First-principles data

MgH4C4O6 (I222) was studied in r²SCAN, where its mean Bader basin volume V_Bader of Mg equals 4.7 Å^3, its mean Bader basin volume V_Bader of H equals 3.6 Å^3, its mean Bader basin volume V_Bader of C equals 5.2 Å^3 and its mean Bader basin volume V_Bader of O equals 15.3 Å^3.
Within r²SCAN, CuNiScY (F-43m) is found to have a mean Bader basin volume V_Bader of Y of 15.2 Å^3, a mean Bader basin volume V_Bader of Sc of 12.1 Å^3, a mean Bader basin volume V_Bader of Ni of 23.2 Å^3 and a mean Bader basin volume V_Bader of Cu of 21.9 Å^3.
CaBaSi (P4/nmm) was studied in r²SCAN, where its mean Bader basin volume V_Bader of Ba equals 33.5 Å^3, its mean Bader basin volume V_Bader of Ca equals 16.0 Å^3 and its mean Bader basin volume V_Bader of Si equals 51.8 Å^3.
Within r²SCAN+rVV10, Y2Se2S (Immm) is found to have a mean Bader basin volume V_Bader of Y of 14.9 Å^3, a mean Bader basin volume V_Bader of Se of 36.3 Å^3 and a mean Bader basin volume V_Bader of S of 34.4 Å^3.
RuBi2LiO6 (P21/c) was studied in r²SCAN, where its mean Bader basin volume V_Bader of Li equals 3.1 Å^3, its mean Bader basin volume V_Bader of Bi equals 16.6 Å^3, its mean Bader basin volume V_Bader of Ru equals 9.7 Å^3 and its mean Bader basin volume V_Bader of O equals 12.7 Å^3.
Within r²SCAN+rVV10, MnBa2S4 (Pnma) is found to have a mean Bader basin volume V_Bader of Ba of 26.2 Å^3, a mean Bader basin volume V_Bader of Mn of 10.8 Å^3 and a mean Bader basin volume V_Bader of S of 29.0 Å^3.
Mo2Ag4O9 (P-1) was studied in r²SCAN, where its mean Bader basin volume V_Bader of Ag equals 16.5 Å^3, its mean Bader basin volume V_Bader of Mo equals 9.2 Å^3 and its mean Bader basin volume V_Bader of O equals 12.5 Å^3.
BaW2O12P2 (P21/c) was studied in r²SCAN, where its mean Bader basin volume V_Bader of Ba equals 24.3 Å^3, its mean Bader basin volume V_Bader of W equals 9.2 Å^3, its mean Bader basin volume V_Bader of P equals 2.7 Å^3 and its mean Bader basin volume V_Bader of O equals 15.0 Å^3.
Ru2TiSc (P4/mmm) was studied in r²SCAN, where its mean Bader basin volume V_Bader of Sc equals 9.4 Å^3, its mean Bader basin volume V_Bader of Ti equals 9.8 Å^3 and its mean Bader basin volume V_Bader of Ru equals 20.9 Å^3.
AlKSiS4 (I-4) was studied in r²SCAN+rVV10, where its mean Bader basin volume V_Bader of K equals 20.1 Å^3, its mean Bader basin volume V_Bader of Al equals 5.3 Å^3, its mean Bader basin volume V_Bader of Si equals 6.4 Å^3 and its mean Bader basin volume V_Bader of S equals 35.4 Å^3.
Within r²SCAN+U, Cr2Mg2O7 (P-1) is found to have a mean Bader basin volume V_Bader of Mg of 4.8 Å^3, a mean Bader basin volume V_Bader of Cr of 7.3 Å^3 and a mean Bader basin volume V_Bader of O of 15.2 Å^3.
Pd2La3Ca2 (C2/m) was studied in r²SCAN, where its mean Bader basin volume V_Bader of Ca equals 19.3 Å^3, its mean Bader basin volume V_Bader of La equals 35.8 Å^3 and its mean Bader basin volume V_Bader of Pd equals 38.6 Å^3.
La4Pt2Au3 (P-3m1) was studied in r²SCAN, where its mean Bader basin volume V_Bader of La equals 21.7 Å^3, its mean Bader basin volume V_Bader of Pt equals 28.7 Å^3 and its mean Bader basin volume V_Bader of Au equals 26.2 Å^3.
SnAgYSe3 (Cmcm) was studied in r²SCAN, where its mean Bader basin volume V_Bader of Ag equals 19.8 Å^3, its mean Bader basin volume V_Bader of Y equals 15.3 Å^3, its mean Bader basin volume V_Bader of Sn equals 24.0 Å^3 and its mean Bader basin volume V_Bader of Se equals 30.2 Å^3.
Within r²SCAN, Sc2SbN (P4/nmm) is found to have a mean Bader basin volume V_Bader of Sc of 10.7 Å^3, a mean Bader basin volume V_Bader of Sb of 39.1 Å^3 and a mean Bader basin volume V_Bader of N of 14.4 Å^3.
Within r²SCAN, Au3MgLa2Ge4 (P-4m2) is found to have a mean Bader basin volume V_Bader of La of 22.9 Å^3, a mean Bader basin volume V_Bader of Mg of 6.4 Å^3, a mean Bader basin volume V_Bader of Au of 25.1 Å^3 and a mean Bader basin volume V_Bader of Ge of 21.3 Å^3.
Ru4YbB4 (I41/acd) was studied in r²SCAN, where its mean Bader basin volume V_Bader of Yb equals 13.3 Å^3, its mean Bader basin volume V_Bader of Ru equals 14.6 Å^3 and its mean Bader basin volume V_Bader of B equals 7.8 Å^3.
TlK2Rb3Br6 (C2/m) was studied in r²SCAN+rVV10, where its mean Bader basin volume V_Bader of Rb equals 29.3 Å^3, its mean Bader basin volume V_Bader of K equals 22.3 Å^3, its mean Bader basin volume V_Bader of Tl equals 33.8 Å^3 and its mean Bader basin volume V_Bader of Br equals 47.0 Å^3.
Within r²SCAN, ScHfPt2 (Cmcm) is found to have a mean Bader basin volume V_Bader of Sc of 9.7 Å^3, a mean Bader basin volume V_Bader of Hf of 13.5 Å^3 and a mean Bader basin volume V_Bader of Pt of 24.7 Å^3.
Within r²SCAN, Ru7Zr4As6 (Im-3m) is found to have a mean Bader basin volume V_Bader of Zr of 13.0 Å^3, a mean Bader basin volume V_Bader of Ru of 16.3 Å^3 and a mean Bader basin volume V_Bader of As of 17.2 Å^3.
Within r²SCAN+U, WNaKF6 (P-31c) is found to have a mean Bader basin volume V_Bader of K of 20.7 Å^3, a mean Bader basin volume V_Bader of Na of 8.3 Å^3, a mean Bader basin volume V_Bader of W of 11.3 Å^3 and a mean Bader basin volume V_Bader of F of 17.7 Å^3.
Within r²SCAN, Sn3PdBa (I4mm) is found to have a mean Bader basin volume V_Bader of Ba of 27.7 Å^3, a mean Bader basin volume V_Bader of Pd of 24.4 Å^3 and a mean Bader basin volume V_Bader of Sn of 28.2 Å^3.
KNd2NbO6 (C2/m) was studied in r²SCAN, where its mean Bader basin volume V_Bader of K equals 17.7 Å^3, its mean Bader basin volume V_Bader of Nd equals 16.6 Å^3, its mean Bader basin volume V_Bader of Nb equals 10.4 Å^3 and its mean Bader basin volume V_Bader of O equals 15.0 Å^3.
AlCuPdMg3Y3 (P-6) was studied in r²SCAN, where its mean Bader basin volume V_Bader of Y equals 18.1 Å^3, its mean Bader basin volume V_Bader of Mg equals 9.0 Å^3, its mean Bader basin volume V_Bader of Pd equals 38.3 Å^3, its mean Bader basin volume V_Bader of Cu equals 40.2 Å^3 and its mean Bader basin volume V_Bader of Al equals 41.0 Å^3.